Calculated properties

With r2SCAN, we obtain for the (11-20) surface of In2Ga2N3As (space group R3m) (7.1 Å film) an electron affinity of 4.5 eV.
With LDA, we obtain for LaC8 (space group P6/mmm) a density of states within about 0.2 eV of the Fermi level of 0.192 states/eV per atom.